Simulation summary

MACE-MPA-0 (machine-learned potential) gives Sn2MnTe4 (C2/m) a modulus of rigidity (Hill average) of 9.90 GPa, a Hill-averaged Young's modulus of 26.77 GPa, a ν<sub>VRH</sub> of 0.352, a v<sub>L</sub> (polycrystal) of 2.654 km/s, a polycrystalline shear wave velocity of 1.268 km/s and a θ<sub>D</sub> from the mean sound velocity of 135.2 K.